Calculated properties

At the PBEsol level, neutral scandium on the bismuth site (Sc_Bi) in Sc3P2Bi (space group P63/mmc, no. 194) (simulation box of 36 atoms) shows a density of electronic states g(E) within roughly 0.4 eV on either side of the Fermi level of 0.455 states/eV per atom.
According to rVV10, CrCuMn2O4F4 (space group Immm) (remark: doubtful: the cell isn't fully relaxed) has a density of electronic states g(E) within roughly 0.4 eV on either side of the Fermi level of 0.371 states/eV per atom, a spin polarization near the Fermi level of 94.67 %, a largest atomic spin magnetic moment of 3.200 Bohr magnetons and an energy relative to the composition-weighted average of CuMnO2F2 and CrMnO2F2 in their Cmmm forms of -4.513 meV/atom.
According to r²SCAN, WMo2Al (space group P42/mmc) has a density of electronic states g(E) within roughly 0.4 eV on either side of the Fermi level of 0.405 states/eV per atom, a polycrystalline shear modulus in the Voigt-Reuss-Hill approximation of 137.4 GPa, a VRH Young's modulus of 347.8 GPa, a second-order elastic constant C11 of 471.6 GPa, a second-order elastic constant C12 of 141.8 GPa and a second-order elastic constant C13 of 125.5 GPa.
According to HSE06, IrPd (space group Fddd) has a density of electronic states g(E) within roughly 0.4 eV on either side of the Fermi level of 0.775 states/eV per atom.
According to WC, AgCu4Sn (space group F-43m, no. 216) has a density of electronic states g(E) within roughly 0.4 eV on either side of the Fermi level of 0.372 states/eV per atom.
According to PBEsol, iron on the cobalt site (Fe_Co) (8-fold site) in Co5Si3 (space group P63/mcm, no. 193) (sublattice concentration 1/20) has a density of electronic states g(E) within roughly 0.4 eV on either side of the Fermi level of 0.944 states/eV per atom, a spin polarization near the Fermi level of -43.68 %, a total magnetic moment per cell of 11.83 Bohr magnetons and a largest atomic spin magnetic moment of 1.101 Bohr magnetons.
At the r2SCAN+SOC level, N substituting for C in LaPt2B2C (space group I4/mmm) (1 in 5) shows a density of electronic states g(E) within roughly 0.4 eV on either side of the Fermi level of 0.329 states/eV per atom.
At the r²SCAN level, a neutral palladium vacancy defect (v_Pd) (site 3 of 4) in Pd7Cu4In (space group P-1, no. 2) (simulation box of 24 atoms) (remark: doubtful: the average over energy may be far from the value at the Fermi level itself, and can even change the other way) shows a density of electronic states g(E) within roughly 0.4 eV on either side of the Fermi level of 0.492 states/eV per atom.
According to OFR2, U2IrC2 (space group I4/mmm, no. 139) has a density of electronic states g(E) within roughly 0.4 eV on either side of the Fermi level of 1.264 states/eV per atom, a spin polarization near the Fermi level of 53.46 % and a largest atomic spin magnetic moment of 1.001 Bohr magnetons.
According to SOGGA, Zr5C4N (space group C2/m, no. 12) has a density of electronic states g(E) within roughly 0.4 eV on either side of the Fermi level of 0.182 states/eV per atom.
At the WC+SOC level, niobium on the aluminum site (Nb_Al) in D0c Pt3Al (25% Nb-doped) shows a density of electronic states g(E) within roughly 0.4 eV on either side of the Fermi level of 0.473 states/eV per atom.
According to HSE06, lead on the thallium site (Pb_Tl) in Li2Tl (space group Cmcm, no. 63) (sublattice concentration 1/12) has a density of electronic states g(E) within roughly 0.4 eV on either side of the Fermi level of 0.247 states/eV per atom.
According to r2SCAN-L, In substituting for Sn in NbSnS2Se2 (space group P-3m1) (1 in 4) has a density of electronic states g(E) within roughly 0.4 eV on either side of the Fermi level of 0.411 states/eV per atom.
At the MGGAC level, MnFeCo2 (space group P4/mmm, no. 123) shows a density of electronic states g(E) within roughly 0.4 eV on either side of the Fermi level of 0.540 states/eV per atom, a spin polarization near the Fermi level of 3.31 % and a largest atomic spin magnetic moment of 3.279 Bohr magnetons.
At the optPBE-vdW level, ScPtAl (space group Pnma, no. 62) shows a density of electronic states g(E) within roughly 0.4 eV on either side of the Fermi level of 0.549 states/eV per atom.
According to HSE06, Sr2Ir4AlGe3 (space group P-4m2, no. 115) has a density of electronic states g(E) within roughly 0.4 eV on either side of the Fermi level of 0.342 states/eV per atom.